Computed values

We ran DFT-r2SCAN on Mg substituting for Zn in Mn6ZnGeN2 [P4/mmm] (1 in 4) (remark: doubtful) and found that its electronic density of states near the Fermi level (within about 0.4 eV) is 0.504 states/eV per atom, its spin polarisation of the electronic states near the Fermi level is -48.21 %, its total spin moment ms of the cell is 56.54 μB and its maximum site-projected spin moment is 3.362 μB.
We ran DFT-r2SCAN on neutral He_i in monoclinic Sn2Cd2AsSb3 [C2] (vs. pure elements, 32 atoms/cell) and found that its formation energy E_f is 0.41 eV.
We ran DFT-PBEsol on Ta_Sn in Heusler SnCo2Mn (substituted fraction x = 1/8) and found that its ΔE_sub is -0.36 eV.
When the rhombohedral Ta2Hf2C3(11-20) surface [R3m] (slab thickness = 8.0 Å) is calculated with DFT-HSE06 (remark: doubtful: it includes the strain energy of another functional's geometry), the surface formation energy is 3.37 J/m2.
When neutral Vac_Ga (site 1 of 4) in orthorhombic ordered GaSe0.75S0.25 [Pmn21] (32-atom simulation cell) is calculated with PBEsol+D3, the theoretical largest Eg near the Fermi energy is 1.075 eV and the theoretical highest occupied to lowest unoccupied eigenvalue gap is 0.000 eV.
We ran optB88-vdW on monoclinic strontium mononitride (SrN) [C2/m] and found that its electronic density of states near the Fermi level (within about 0.2 eV) is 0.517 states/eV per atom.
We ran DFT-r2SCAN on the tetragonal NiRhSrSb2(100) surface [P4/nmm] (slab thickness = 8.9 Å) and found that its electronic density of states near the Fermi level (within about 0.2 eV) is 0.572 states/eV per atom.
We ran MACE-MPA-0 (machine-learned potential) on Co2PtAl3 [P4/mmm] (remark: doubtful: it relaxed to a cell whose proportions differ from the given one's by over 8%) and found that its modulus of rigidity (Hill average) is 71.16 GPa, its Hill-averaged Young's modulus is 190.2 GPa, its single-crystal elastic constant C11 is 261.1 GPa, its single-crystal elastic constant C12 is 147.4 GPa, its single-crystal elastic constant C13 is 175.4 GPa and its single-crystal elastic constant C33 is 225.9 GPa.
We ran DFT-HSE06 on neutral Vac_Sc (next to 3 Pd, 4 Pt and 1 Rh) in rhombohedral PdPt2RhSc4 [R-3m] (vs. pure elements, 32 atoms/cell) (remark: doubtful: it includes the strain energy of another functional's geometry) and found that its formation energy E_f is 3.01 eV.
When monoclinic FrAsSe3 [P21] is calculated with DFT-r2SCAN, the V/N is 36.2 Å³ per atom.
When a (010)-oriented surface of orthorhombic diiron carbide (Fe2C) [Pbcm] (slab thickness = 7.3 Å) is calculated with DFT-PBEsol, the electronic density of states near the Fermi level (within about 0.2 eV) is 0.897 states/eV per atom, the spin polarisation of the electronic states near the Fermi level is -35.23 % and the maximum site-projected spin moment is 2.495 μB.
When tetragonal Co2YGe2 [P4/nmm] is calculated with MACE-MPA-0 (machine-learned potential), the lowest zone-center optical phonon frequency (negative if imaginary) is 77.18 1/cm.